Computed values

a search for hops corrected in HSE06 (with a learned potential, which alone relaxed some or all structures) gives orthorhombic GaVSiO$_5$ in Pnma (ion: H, by: interstitial, directions: 1) a HSE06 diffusion barrier for interstitial hydrogen along the most favourable path of 0.18 eV. a search for hops corrected in HSE06 (with a learned potential, which alone relaxed some or all structures) predicts that Sr6Cr2Ge3WO18 in P-3m1 (ion: H, by: interstitial, directions: 1) has a HSE06 diffusion barrier for interstitial hydrogen along the most favourable path of 0.3 eV. HSE06 (on a learned potential's structures, which DFT didn't relax again where its forces were small, with any size correction from that potential's own relaxations, and in HSE06's lattice) gives corundum-type V$_2$O$_3$ in R-3c a HSE06 diffusion barrier for interstitial hydrogen along the most favourable path of 0.64 eV. a search for hops corrected in HSE06 (with a learned potential, which alone relaxed some or all structures) predicts that hübnerite (manganese tungstate) (remark: here with no correction for the supercell's size) has a HSE06 diffusion barrier for interstitial hydrogen along the most favourable path of 0.7 eV. HSE06 (on a learned potential's structures, which DFT didn't relax again where its forces were small, with any size correction from that potential's own relaxations, and in HSE06's lattice) predicts that post-titanite CaGe$_2$O$_5$ has a HSE06 diffusion barrier for interstitial hydrogen along the most favourable path of 0.57 eV. HSE06 (on a learned potential's structures, which DFT didn't relax again where its forces were small, with any size correction from that potential's own relaxations, and in HSE06's lattice) predicts that α-Ga$_4$GeO$_8$ in C2/m has a HSE06 diffusion barrier for interstitial hydrogen along the most favourable path of 0.86 eV. a search for hops corrected in HSE06 (with a learned potential, which alone relaxed some or all structures) gives GdAsO4 in I41/amd (ion: H, by: interstitial, directions: 1) a HSE06 diffusion barrier for interstitial hydrogen along the most favourable path of 0.23 eV. HSE06 (on a learned potential's structures, which DFT didn't relax again where its forces were small, with any size correction from that potential's own relaxations, and in HSE06's lattice) predicts that pyrochlore Y$_2$Ge$_2$O$_7$ in Fd-3m (ion: H, by: interstitial, directions: 1) has a HSE06 diffusion barrier for interstitial hydrogen along the most favourable path of 0.74 eV. a search for hops corrected in HSE06 (with a learned potential, which alone relaxed some or all structures) gives orthorhombic Y$_2$HfO$_5$ in Pnma (ion: H, by: interstitial, directions: 1) a HSE06 diffusion barrier for interstitial hydrogen along the most favourable path of 0.43 eV. HSE06 (on a learned potential's structures, which DFT didn't relax again where its forces were small, with any size correction from that potential's own relaxations, and in HSE06's lattice) gives tetragonal BaLaZnFeO$_5$ in P4mm (ion: H, by: interstitial, directions: 1) a HSE06 diffusion barrier for interstitial hydrogen along the most favourable path of 0.19 eV. a search for hops corrected in HSE06 (with a learned potential, which alone relaxed some or all structures) gives hexagonal KBaScSiO$_5$ in P6$_3$/mmc (ion: H, by: interstitial, directions: 1) a HSE06 diffusion barrier for interstitial hydrogen along the most favourable path of 0.43 eV.